{"compound": "ordered Ti2Ta0.5Nb0.5Ru3", "space_group": "#107", "system": "neutral antisite Ta on the Ru sublattice (next to 2 Nb and 6 Ti), 24-atom cell, from the pure elements", "method": "DFT (PBE)", "formation energy [eV]": 0.76}
{"compound": "MoPt2-type Ni2V (110)", "system": "10.2 Å film", "method": "SevenNet-l3i5 (machine-learned potential)", "γ_surf [J m⁻²]": 1.78}
{"compound": "Si2GeN4", "space_group": "#1", "system": "neutral vacancy on the N sublattice (site 6 of 16), 28-atom cell, from the pure elements", "method": "DFT (PBE)", "formation energy [eV]": 5.33}
{"compound": "IrMn3 (10-10)", "space_group": "#194", "system": "8.8 Å film", "method": "revPBE", "remark": "doubtful: it includes the strain energy of another functional's geometry", "γ_surf [J m⁻²]": 2.55}
{"compound": "SnGe4C", "space_group": "#156", "method": "DFT (PBE)", "ΔE_f [eV/atom]": 0.52}
{"compound": "pyrite-type AuSb2", "method": "DFT (PBE)", "density of electronic states g(E) within roughly 0.4 eV on either side of the Fermi level [states/eV per atom]": 0.429}
{"compound": "GaMg2AgS4", "space_group": "#31", "method": "DFT (PBEsol)", "CBM effective mass [m_e]": 0.21}
{"compound": "TiMgO3", "space_group": "#12", "system": "N at the O position (3-fold site), 1 in 18", "method": "DFT (PBEsol)", "a [Å]": 11.22, "cell length b [Å]": 2.941, "unit-cell edge length c [Å]": 6.533, "mean distance between the dopant and its 3 nearest neighbours [Å]": 1.970, "relative change in volume per atom [%]": 0.446}
{"compound": "Cd6SeS2Te3", "space_group": "#157", "method": "DFT (PBEsol)", "remark": "doubtful: the gap is so narrow that the bands may be crossed or inverted", "calculated VBM–CBM gap [eV]": 0.06}
{"compound": "PtHfSSe3", "space_group": "#8", "system": "sheet, 1 layer", "method": "DFT (PBEsol)", "remark": "doubtful", "ionization potential (IP) [eV]": 5.33}
{"compound": "β-ZrNCl", "system": "sheet, 1 layer", "method": "PBE+D3(BJ)", "CBM effective mass [m_e]": 0.57}
{"compound": "Hf3Zr2TiN6", "space_group": "C2/m", "method": "MACE-MPA-0 (machine-learned potential)", "wavenumber of the lowest-lying optical phonon at the Brillouin zone centre (negative if imaginary) [cm-1]": 98.27}
{"compound": "AgCuBr2", "space_group": "#160", "method": "DFT (PBEsol)", "a [Å]": 4.067, "unit-cell edge length c [Å]": 21.05, "density [g/cc]": 5.472, "mean distance to the closest neighbouring atom [Å]": 2.477, "minimum nearest-neighbour distance [Å]": 2.420}
{"compound": "MoWTa", "space_group": "#107", "method": "EAM (force field)", "V/N [Å^3/atom]": 16.4}
{"compound": "ordered W0.75Mo0.25S2", "space_group": "#187", "system": "Ta at the W position (site 1 of 2), 11.1% Ta", "method": "DFT-LDA", "remark": "doubtful", "total magnetic moment per cell [Bohr magnetons]": 0.090, "maximum local spin moment [Bohr magnetons]": 0.016}
{"compound": "Mo3VN4", "space_group": "#164", "system": "under -1% of biaxial strain in the (0001) plane", "method": "DFT (PBEsol)", "a [Å]": 2.787, "unit-cell edge length c [Å]": 11.14}